First-principles data

| Crystal | Functional | B/G | Longitudinal wave speed cL [km s⁻¹] | Shear wave velocity [km s⁻¹] | Debye velocity [km s⁻¹] | Debye temp. [K] | Minimum lattice thermal conductivity [W m-1 K-1] |
|---|---|---|---|---|---|---|---|
| Tutton salt Tl2Cu(SO4)2·6H2O | r2SCAN | 2.91 | 3.25 | 1.58 | 1.77 | 238 | 0.73 |